Simulation summary

r²SCAN's harmonic phonons, and in part a learned potential's expansion of a structure that it relaxed and DFT didn't gives cubic dirubidium selenide a ΔE_g(ZPR) with r²SCAN phonons of -179 meV, a zero-point plus thermal band-gap renormalisation at room temperature (r²SCAN phonons) of -431 meV and a band gap temperature coefficient near 300 K (r2SCAN phonons) of -1.074 meV/K.